DFT-r2SCAN run on NbInO₃ (R3̄) finished: average volume per atom = 17.7 Å3/atom
DFT-r2SCAN run on BaSr₂As₂O₈ (R3̄m) finished: average volume per atom = 14.4 Å3/atom
DFT-r2SCAN run on V₃Ti₂C₄ (C2/m) finished: average volume per atom = 10.3 Å3/atom
r2SCAN+rVV10 run on Nb₄TiS₈ (P6₃/mmc) finished: average volume per atom = 18.0 Å3/atom